DFT results

Q: What does HSE06 on r2SCAN geometries give for an O atom (bonded to 3 In and 1 Zn; 3.87 Å from the defect) at interstitial H (charge -1; as a hydroxyl; nearest metals Zn at 2.2 Å, Zn at 2.3 Å, In at 2.5 Å, In at 2.6 Å and In at 2.7 Å) in amorphous InGaZnO4 (cooled at 270 K/ps) (remark: such values missed their lab check; a learned potential made the glass; metals trap two of the electrons, and in HSE06 such forms are almost never as stable as charge +1; includes a lasting rearrangement of the glass)?
A: The ¹⁷O quadrupolar coupling constant C_Q is 2.02 MHz.

Q: What does r²SCAN give for an O atom (bonded to 1 In and 3 Zn; 3.59 Å from the defect) at an O vacancy (charge 0; the missing O was bonded to 3 In and 2 Zn; nearest metals In at 1.5 Å, Zn at 2.2 Å, Zn at 2.3 Å, In at 2.6 Å and In at 2.6 Å) in amorphous In-Zn-O with In:Zn = 1:5 (remark: such values missed their lab check; a learned potential made the glass)?
A: The ¹⁷O quadrupolar coupling constant C_Q is -2.89 MHz and the η (EFG) is 0.51.